DFT results

Crystal & Symmetry & System & Functional & Remark & Defect formation enthalpy ΔH$_f$ [eV] \\
\hline
monoclinic Hf$_3$N$_5$Zr$_2$ & C2/m & neutral nitrogen self-interstitial (N$_\text{i}$), relative to the pure elements, supercell of 30 atoms & r2SCAN+SOC & doubtful: it includes the strain energy of another functional's geometry & 2.37 \\
trigonal Al$_3$Ni$_2$Ti & P$\bar{3}$m1 & neutral nickel monovacancy (V$_\text{Ni}$), relative to the pure elements, supercell of 24 atoms & RPBE & doubtful: it includes the strain energy of another functional's geometry & 1.38 \\
Ge4S2SeTe & - & neutral Ge vacancy (next to 2 S and 1 Te) in a sheet, 32-atom cell, from the pure elements & GGA-PBEsol & doubtful & 0.58 \\
rhombohedral CdO$_6$Ti$_2$Zn & R3 & neutral oxygen monovacancy (V$_\text{O}$) (3-fold site), relative to the pure elements, supercell of 40 atoms & r2SCAN+D3(BJ)-ATM & doubtful: it includes the strain energy of another functional's geometry & 5.24 \\
trigonal MgS$_4$Zn$_3$ & P3m1 & neutral sulfur monovacancy (V$_\text{S}$) (site 1 of 4), relative to the pure elements, supercell of 32 atoms & GGA-PBEsol & - & 3.75 \\
Ga3Al3N5P & P3m1 & neutral N vacancy (site 5 of 5), 36-atom cell, from the pure elements & LDA & - & 3.86 \\
zinc-blende SiGe & F-43m & neutral Ge interstitial, 32-atom cell, Ge-rich & LDA & doubtful: it includes the strain energy of another functional's geometry & 3.25 \\
monoclinic AlB$_5$N$_6$ & Cm & neutral nitrogen monovacancy (V$_\text{N}$) (site 1 of 6), relative to the pure elements, supercell of 36 atoms & PET-OMat-S (machine-learned potential) & doubtful: it includes the strain energy of another functional's geometry & 6.23 \\